## orthorhombic In$_{2}$Ga$_{6}$As$_{2}$Bi$_{5}$Sb (Fmm2)
r2SCAN results
theoretical density: 6.651 g/cm^3
average distance from each atom to its closest neighbor: 2.663 Å
lattice constant a: 8.816 Å
lattice parameter b: 8.833 Å
c-axis length: 25.19 Å
average nearest-neighbor distance around Sb (CN = 4): 2.735 Å

## monoclinic AgCdInSe$_{3}$ (silver cadmium indium selenide) (Cm), (010) slab, 4.3 Å slab
PBEsol results
calculated band gap: 1.37 eV

## tetragonal In$_{4}$GaAs$_{4}$Sb (100) surface (I$\bar{4}$m2), 8.6 Å slab
HSE06 results
calculated band gap: 1.18 eV

## La4YIn5 (P4/mmm), (110) surface, 5.4 Å film
PBEsol results
surface energy: 0.88 J/m^2

## orthorhombic TiNb$_{2}$WAl$_{12}$ intermetallic (Cmm2), neutral Ti on the Al site (Ti$_{\mathrm{Al}}$) (next to 8 Al, 2 Ti and 2 W), 48-atom cell, μ$_{i}$ = μ$_{i}$(pure element)
r2SCAN-L results
remark: doubtful: it includes the strain energy of another functional's geometry
E$_{f}$: 0.70 eV

## Ti2MoAu (Fm-3m), (110) surface, 4.5 Å film
EAM (force field) results
surface energy: 1.32 J/m^2

## monoclinic Ga$_{2}$Al$_{3}$As$_{5}$ (gallium aluminum arsenide) (C2), neutral Al vacancy (V$_{\mathrm{Al}}$) (site 1 of 2), 40-atom cell, μ$_{i}$ = μ$_{i}$(pure element)
r2SCAN results
E$_{f}$: 4.47 eV

## cubic Pd$_{3}$Bi$_{2}$S$_{2}$ (palladium bismuth sulfide) (I2$_{1}$3), neutral Bi vacancy (V$_{\mathrm{Bi}}$), 28-atom cell, μ$_{i}$ = μ$_{i}$(pure element)
HSE06 results
remark: doubtful: it includes the strain energy of another functional's geometry
E$_{f}$: 0.94 eV

## monoclinic Ga$_{4}$Al$_{3}$N$_{7}$ (gallium aluminum nitride) (Cm), Mn on the Al site (Mn$_{\mathrm{Al}}$) (site 2 of 3), doped with 11.1% manganese
HISS results
calculated width of the largest electronic gap close to E$_{F}$: 2.340 eV
calculated E$_{LUMO}$ − E$_{HOMO}$: 2.340 eV
net μ$_{spin}$ per cell: 4 Bohr magnetons
largest local magnetic moment (spin contribution): 3.446 Bohr magnetons

## tetragonal SrCr$_{2}$As$_{2}$ (strontium chromium arsenide) (I4/mmm), neutral Cr vacancy (V$_{\mathrm{Cr}}$), 25-atom cell, μ$_{i}$ = μ$_{i}$(pure element)
PBEsol results
remark: not the ground state
E$_{f}$: 0.23 eV

## hexagonal NbPdSi (niobium palladium silicide) (P$\bar{6}$2m), (10$\bar{1}$0) slab, 3.7 Å slab
r2SCAN+rVV10 results
vacuum work function: 4.67 eV

## tetragonal Mg$_{2}$Ru$_{2}$Sn intermetallic (P4/mbm), (100) slab, 9.9 Å slab
r2SCAN results
average distance from each atom to its closest neighbor: 2.566 Å
slab thickness between the outermost nuclei: 8.464 Å
minimum interatomic distance: 2.334 Å

## orthorhombic NbVMo$_{2}$Se$_{6}$Te$_{2}$ (Imm2)
rev-vdW-DF2 results
calculated band gap: 0.00 eV

## ZrNbSe4 (P2/m), sheet, 1 layer
r2SCAN results
density of electronic states g(E) within roughly 0.2 eV on either side of the Fermi level: 0.432 states/eV per atom

## orthorhombic MnCo$_{2}$PdNi$_{4}$ intermetallic (Pmmm)
PBEsol results
atomic volume: 11.2 A^3/atom

## tetragonal Cu$_{4}$As (copper arsenide) (I4/m), (101) slab, 9.3 Å slab
r2SCAN results
remark: doubtful: it includes the strain energy of another functional's geometry
surface energy: 1.09 J/m^2

## orthorhombic LaLuSc$_{2}$O$_{6}$ (lanthanum lutetium scandium oxide) (Imm2), N on the O site (N$_{\mathrm{O}}$) (site 3 of 3), substituted fraction x = 1/18
PBEsol results
net μ$_{spin}$ per cell: 1 Bohr magnetons
largest local magnetic moment (spin contribution): 0.651 Bohr magnetons

## monoclinic Ni$_{2}$Cu intermetallic (C2/c), (001) slab, 10.1 Å slab
r2SCAN results
surface energy: 1.85 J/m^2

## L12 TaRh$_{3}$
PBEsol results
density of electronic states g(E) within roughly 0.4 eV on either side of the Fermi level: 0.598 states/eV per atom

## monoclinic Sr$_{2}$Ag$_{2}$In intermetallic (C2/c), (010) slab, 6.1 Å slab
HSE06 results
vacuum work function: 2.79 eV

## rhombohedral vanadium ditelluride (VTe$_{2}$) (R3m), two-dimensional (2D) nanosheet, number of layers: 3
vdW-DF2 results
magnetization M: 0.32 μB/atom

## AlNaFr2Cl6 (Fm-3m, cubic)
PBEsol results
atomic volume: 27.3 A^3/atom

## VSnO4 (I41md)
r2SCAN+D3(BJ)-ATM results
largest local magnetic moment (spin contribution): 0.893 Bohr magnetons

## hexagonal Sr$_{6}$Ca$_{6}$SnSi$_{5}$ (strontium calcium tin silicide) (P$\bar{6}$)
r2SCAN results
theoretical density: 3.031 g/cm^3
average distance from each atom to its closest neighbor: 3.192 Å
lattice constant a: 8.149 Å
c-axis length: 9.768 Å
average nearest-neighbor distance around Sn (CN = 9): 3.394 Å
average nearest-neighbor distance around Si (CN = 9): 3.297 Å